First-principles data

formula	symmetry	system	functional	remark	result
MnPtO4	I41md	-	PBEsol	-	net spin moment 0.00 Bohr magnetons per atom
TiSnPtS6	R3, rhombohedral	-1.2% biaxial strain in the (0001) plane	SevenNet-0+D3(BJ) (machine-learned potential)	doubtful: it relaxed to a cell whose proportions differ from the given one's by over 8%	average volume per atom 18.8 Å^3/atom